First-principles data

amorphous indium gallium oxide with an atomic In:Ga ratio of 1:1, O atom (bonded to 3 In and 1 Ga; 3.17 Å from the defect) at an O vacancy holding one H (charge +1; as H on metal; the missing O was bonded to 2 In and 2 Ga; nearest metals Ga at 1.6 Å, In at 2.2 Å, In at 2.3 Å, Ga at 2.6 Å and Ga at 3.6 Å) | HSE06 on r2SCAN geometries (remark: such values missed their lab check; a learned potential made the glass) | ¹⁷O QCC (C_Q) 2.00 MHz
the gas-phase ligand exchange TaH3Cp2 + Al(CH3)3 → TaH3(CH3)Cp + Al(CH3)2Cp | PW6B95-D3(BJ)//ωB97X-D3(BJ) (remark: not checked against measurements) | 298 K reaction enthalpy 191.4 kJ mol⁻¹
α-cristobalite SiO2(101) surface with a single-silanol density of 4.9 nm⁻², reaction O-SiH(NMe2)2* + O3 → O-SiH(NMe2)(NMeCH2-OOOH)* (oxidant's insertion; following O-H* + SiH(NMe2)3 → O-SiH(NMe2)2* + HNMe2; the grafted Si is bonded to one O of the surface), 1.63 nm² surface cell | r2SCAN+rVV10 (remark: not checked against measurements; a higher saddle may lie on the way; one determinant describes ozone poorly; the saddle covers only a later part of the step; the saddle covers only part of the step; the saddle may be that of another motion) | reverse activation energy 0.86 eV
amorphous In-Ga-Zn-O (In:Ga:Zn = 2:1:3), O atom (bonded to 3 In; 2.97 Å from the defect) at an O vacancy (charge +2; the missing O was bonded to 3 In and 1 Zn; nearest metals In at 2.1 Å, In at 2.4 Å, In at 2.7 Å, Zn at 2.8 Å and Zn at 3.4 Å) | LAK on r2SCAN geometries (remark: such values missed their lab check; a learned potential made the glass; includes a lasting rearrangement of the glass) | ¹⁷O QCC (C_Q) 4.33 MHz
SiHCl3* → SiCl3* + H* on the Si-terminated CoSi2(111) surface with 3.4 acac/nm² preadsorbed, 1.49 nm² cell, acac: acetylacetonate | harmonic transition-state theory on optB88-vdW//rev-vdW-DF2 (remark: the same calculation in rev-vdW-DF2 missed its lab check on clean surfaces' barriers; the layer has a lower arrangement that the search missed; counts from the reactant's rearranged layer; the barrier may be too low, as DFT didn't follow the whole path; a lower path may have been missed; may be too fast, as any rise to the separated fragments isn't counted) | log10 γ (reaction probability per gas-phase collision with the surface, no blocking by the layer, 300 °C) -17.5
2H-molybdenum disulfide, C–C complex (C_S–C_S), 2H polytype, at the measured lattice, charge 0, D3h symmetry, local vibrational mode: the 4th highest of 5, shared by the defect's C and C | r2SCAN meta-GGA | harmonic isotopic shift Δν of the doubly labelled ¹³C₂ defect relative to the ¹²C₂ defect -15.1 cm^-1
uncoated wurtzite-phase ZnO (10-10), ordered monolayer of the carboxylic acid C12H25NO2 (R-COOH → RCOO* + H*, R = 11-aminoundecyl, H* on a surface anion), 2.98 molecules/nm², 1 per cell | rev-vdW-DF2 (remark: this kind of calculation missed its lab check) | film thickness from the topmost atom of the uncoated substrate to the topmost atom of the monolayer, ignoring hydrogen 10.3 Å
polar orthorhombic (Pca21) HfO2 with Sn on 6.25% of the cation sites, (001) film at -2% biaxial strain, one quasi-random Hf30Sn2O64 cell, uniform polarization reversal with the polar and spacer layers swapping roles | DFT-LDA (remark: not checked against measurements) | polarization switching barrier 79.0 meV per formula unit | energy of the switched state relative to the initial state, with the dopant sites unchanged 0.0 meV per formula unit | ½ΔP on switching, c-axis component 61.2 μC/cm2
pristine Cu2O (111) facet, C atom (bonded to 3 H and C) of intact adsorbed EtSH, surface coverage 0.81 nm⁻² | r2SCAN on r2SCAN+rVV10 geometries (remark: another termination may be more stable; the surface is metastable, as it has a lower form) | Bader charge on C in the ground state -0.06 e | net Bader charge of the core-ionized carbon atom, core-hole charge included -1.11 e | adsorbate's uptake of Bader electrons in response to core ionisation (overstates the charge transfer) 0.19
clean hexagonal La2O3(0001), band of the antisymmetric La-O stretch of O bonded to three La and Si (2 modes per cell) at the reacting site after the step SiMe3(NMe2) → SiMe3* + NMe2*, cell area 1.2 nm² | r2SCAN+rVV10 (remark: such values missed their lab check in r2SCAN+rVV10; the product may have lower forms; less sure, as it couples to atoms that were held) | intensity-weighted harmonic frequency ΣI_iω_i/ΣI_i 348 cm^-1 | ω_harm (D in place of H) 322 cm^-1
silicon carbide (P63mc), carbon on the silicon sublattice at the Si core of a basal 30° Shockley partial, 4H polytype, Burgers vector 1/3⟨1-100⟩, line along ⟨11-20⟩, glide plane (0001), core structure: glide set, with its core atoms paired along the line, one defect per 12.3 Å of line | HSE06 on r2SCAN geometries (remark: the same calculation in r2SCAN missed its lab check in Si) | segregation energy to the dislocation with E_F at VBM + 0.72 eV, sign chosen so that positive means attraction 2.03 eV | segregation energy to the dislocation with E_F at VBM + 2.96 eV, sign chosen so that positive means attraction 1.60 eV
initially bare Al(111), then modified (added O: 14.5 per nm²), recoil ejection of Al from the surface, kick along the outward normal to the Al atom, which has 9 Al-Al and 3 Al-O bonds to the surface and lies 0.72 Å below the highest atom, 0.83 nm² cell at 0 K | r2SCAN meta-GGA (remark: this method missed its lab check on differences between elements' cohesive energies) | unrelaxed binding energy of Al (cost of removal as a neutral atom, all atoms fixed) 8.06 eV
boron replacing a dangling-bond germanium atom back-bonded to three germanium atoms close to the Ge(001)–HfO2 interface, 0.6 Å from the bottom HfO2/Ge(001) interface (interface 2), on the Ge side | r2SCAN meta-GGA (remark: one site in one model; shallow levels aren't counted) | q for all E_F within the Ge band gap 0.00 e
gaseous Ge(hmds)(OH)⁻, doublet, anion of: (bis(trimethylsilyl)amido)(hydroxo)germanium | ωB97X-D3(BJ) | ZPE 6.582 eV
reaction of H2SO4 with Ga(OH)2(H2O)–AsH2 (model compound for GaAs) that cleaves the Ga–As linkage in aqueous solution, reactants plus 3 explicit H2O, preformed etchant complex conc. 1 M, incoming group attaches to the metal first | r2SCAN-D4/SMD//B3LYP-D4 (remark: this method missed its lab check; includes the metal's uptake of water; the metal may hold too few waters) | relative free energy of intermediate 1 from the separated reactants, bond intact and no new group except water on the metal, 25 °C -21.3 kJ mol⁻¹
Ti2AlN (P63/mmc), Na substitutional on Ti | r2SCAN meta-GGA (remark: not checked against measurements) | dissolution energy of Na with elemental bulk Na and Ti as reference states 3.42 eV